Formula  Symmetry  Case  Method  Result
CsAsF$_{6}$  F-43m, No. 216  -  r2SCAN  density 2.88 g/cm^3; signed distance to the hull of all other phases (positive above) 28 meV/atom; cohesive energy of the solid 3.74 eV atom⁻¹
MnLaSi  P4/nmm, No. 129  -  r2SCAN  density 5.54 g/cm^3; signed distance to the hull of all other phases (positive above) -43 meV/atom; cohesive energy of the solid 4.55 eV atom⁻¹
ReWB  P6$_{2}$22, No. 180  nonmagnetic calculation  r2SCAN  density 17.79 g/cm^3; cohesive energy of the solid 7.49 eV atom⁻¹; density of states at the Fermi level 0.40 per eV per atom
RbO4  I-42m  -  r2SCAN  density 2.45 g/cm^3; signed distance to the hull of all other phases (positive above) 153 meV/atom; cohesive energy of the solid 2.84 eV atom⁻¹; density of states at the Fermi level 1.02 per eV per atom
SnCo$_{2}$  Cmcm, No. 63  -  r2SCAN  density 9.11 g/cm^3; cohesive energy of the solid 3.99 eV atom⁻¹
Sc3Ni2Te2  P-3m1  -  r2SCAN  density 5.71 g/cm^3; signed distance to the hull of all other phases (positive above) 65 meV/atom; cohesive energy of the solid 4.61 eV atom⁻¹; density of states at the Fermi level 0.69 per eV per atom
SnInCa$_{3}$I$_{5}$  P3m1, No. 156  -  optB86b-vdW  density 4.20 g/cm^3
Ni$_{2}$Ba$_{3}$F$_{10}$  Amm2, No. 38  -  r2SCAN  density 5.02 g/cm^3; signed distance to the hull of all other phases (positive above) 39 meV/atom; cohesive energy of the solid 5.01 eV atom⁻¹
PaCsO$_{3}$  Pm-3m, No. 221  -  PBE  density 7.75 g/cm^3; signed distance to the hull of all other phases (positive above) -227 meV/atom; cohesive energy of the solid 6.45 eV atom⁻¹
Ni$_{3}$Li$_{2}$Te$_{2}$O$_{12}$  R-3, No. 148  -  r2SCAN  density 5.56 g/cm^3; signed distance to the hull of all other phases (positive above) -14 meV/atom; cohesive energy of the solid 4.21 eV atom⁻¹
RbBrF$_{4}$  Amm2, No. 38  -  r2SCAN  density 3.13 g/cm^3; cohesive energy of the solid 2.64 eV atom⁻¹
In$_{2}$NaRbTe$_{4}$  P4/mcc, No. 124  -  r2SCAN+rVV10  density 5.30 g/cm^3; cohesive energy of the solid 2.97 eV atom⁻¹
InNa$_{5}$S$_{4}$  P2$_{1}$/m, No. 11  -  r2SCAN  density 2.56 g/cm^3; signed distance to the hull of all other phases (positive above) -15 meV/atom; cohesive energy of the solid 3.19 eV atom⁻¹
SrBeCm$_{2}$O$_{5}$  I4/mcm, No. 140  -  r2SCAN  density 9.80 g/cm^3; signed distance to the hull of all other phases (positive above) 5 meV/atom; cohesive energy of the solid 6.31 eV atom⁻¹
PtRhNaB$_{2}$  Fdd2, No. 43  -  PBE  density 7.88 g/cm^3; signed distance to the hull of all other phases (positive above) -6 meV/atom; cohesive energy of the solid 5.30 eV atom⁻¹; density of states at the Fermi level 0.07 per eV per atom
PbNdCa$_{2}$N  P4/mmm, No. 123  -  PBE  density 6.07 g/cm^3; signed distance to the hull of all other phases (positive above) -30 meV/atom; density of states at the Fermi level 0.05 per eV per atom